Formula  Symmetry  System  Functional  Remark  Result
Ca3GeO  Imma, no. 74  +2% strain along the [100] axis, no transverse cell relaxation  r²SCAN  -  E_strain 3.407 meV per atom; axial stress under uniaxial loading (tensile positive) 2.565 GPa
SC16 GaAs  Pa-3, no. 205  +2.4% (001) biaxial strain  r²SCAN  -  E_strain 10.73 meV per atom; average of the two in-plane principal stresses (tension taken as positive) 3.317 GPa
W4Mo3  R-3m  -2.4% biaxial strain in the (0001) plane  PET-MAD-S 1.6 (machine-learned potential)  -  E_strain 22.68 meV per atom; average of the two in-plane principal stresses (tension taken as positive) -9.778 GPa
VNiSi  Pnma, no. 62  -1% (010) biaxial strain  PET-OMat-S (machine-learned potential)  -  E_strain 2.255 meV per atom; average of the two in-plane principal stresses (tension taken as positive) -2.971 GPa
Si2GeC3  Cm, no. 8  +1.6% (100) biaxial strain, out-of-plane dimension fixed  PET-MAD-S 1.6 (machine-learned potential)  -  E_strain 9.391 meV per atom; average of the two in-plane principal stresses (tension taken as positive) 8.296 GPa
Hg3ZnS2Te2  P3m1, no. 156  -1.2% (0001) biaxial strain  DFT-LDA  -  E_strain 2.657 meV per atom; average of the two in-plane principal stresses (tension taken as positive) -1.153 GPa
Ta5W4Mo  P4/mmm, no. 123  uniaxially strained by +1.5% along [110]  EAM (force field)  -  E_strain 3.204 meV per atom; axial stress under uniaxial loading (tensile positive) 4.103 GPa
rhombohedral perovskite KNbO3  -  -4.5% (11-20) biaxial strain, out-of-plane dimension fixed  r2SCAN+D3(BJ)  -  E_strain 67.77 meV per atom; average of the two in-plane principal stresses (tension taken as positive) -22.14 GPa
RuInO4  P2_1/c, no. 14  +3% (001) biaxial strain  GGA-PBEsol  doubtful  E_strain 15.59 meV per atom; average of the two in-plane principal stresses (tension taken as positive) 7.313 GPa
Y2AgCd  P4/mmm, no. 123  +2.4% (001) biaxial strain  MACE-MPA-0 (machine-learned potential)  -  E_strain 6.574 meV per atom; average of the two in-plane principal stresses (tension taken as positive) 1.759 GPa
Ba2Cu2PAs  P-6m2, no. 187  +1.5% (10-10) biaxial strain  PET-OMAD-S (machine-learned potential)  -  E_strain 4.025 meV per atom; average of the two in-plane principal stresses (tension taken as positive) 1.717 GPa
BaMgAg2V2O8  P-3  -1.6% uniaxial strain along [0001]  r²SCAN  -  E_strain 1.232 meV per atom; axial stress under uniaxial loading (tensile positive) -1.572 GPa
In2TiF6  P-3m1, no. 164  uniaxially strained by +1.6% along [1-100]  WC  -  E_strain 0.142 meV per atom; axial stress under uniaxial loading (tensile positive) 0.219 GPa
HfCoGa2  Cmcm, no. 63  +2% (100) biaxial strain  PET-OMat-S (machine-learned potential)  -  E_strain 6.169 meV per atom; average of the two in-plane principal stresses (tension taken as positive) 3.106 GPa
Ga3AlPAs3  Pmm2, no. 25  uniaxially strained by -3% along [100]  PBEsol+D3(BJ)  -  E_strain 7.604 meV per atom; axial stress under uniaxial loading (tensile positive) -3.764 GPa
Nb4Al3  I4/mmm  +3% biaxial strain in the (001) plane  PET-OMat-S (machine-learned potential)  -  E_strain 22.28 meV per atom; average of the two in-plane principal stresses (tension taken as positive) 6.672 GPa
anti-CdI2-type Ti2O  -  +2.25% shear deformation between [0001] and [1-100]  PET-MAD-S 1.6 (machine-learned potential)  -  E_strain 2.319 meV per atom; shearing stress (τ) 2.579 GPa
AuCu5Sn6  C2/m, no. 12  +4.5% shear deformation between [001] and [010]  GGA-PBEsol  doubtful  E_strain 2.674 meV per atom
Cd4HgS4Te  Cm  -0.8% biaxial strain in the (001) plane  GGA-PBEsol  -  E_strain 0.759 meV per atom; average of the two in-plane principal stresses (tension taken as positive) -0.489 GPa
Cs2NaCoC6N6  Fm-3m, no. 225  +3.6% (001) biaxial strain  r²SCAN  -  E_strain 7.862 meV per atom; average of the two in-plane principal stresses (tension taken as positive) 1.707 GPa
CeCoGeH  P4/nmm  -2.4% biaxial strain in the (110) plane, other dimensions held  GGA-PBEsol  -  E_strain 14.49 meV per atom; average of the two in-plane principal stresses (tension taken as positive) -6.905 GPa
V3Mo2  R-3m, no. 166  uniaxially strained by +1.5% along [11-20]  PET-OMat-S (machine-learned potential)  -  E_strain 0.998 meV per atom; axial stress under uniaxial loading (tensile positive) 1.435 GPa
delafossite LaCuO2  R-3m, no. 166  -0.8% (10-10) biaxial strain  GGA-PBEsol  -  E_strain 1.529 meV per atom; average of the two in-plane principal stresses (tension taken as positive) -1.594 GPa
open-framework Si (Si24)  Cmcm, no. 63  +1.12% shear deformation between [010] and [100]  r²SCAN  -  E_strain 0.456 meV per atom; shearing stress (τ) 0.602 GPa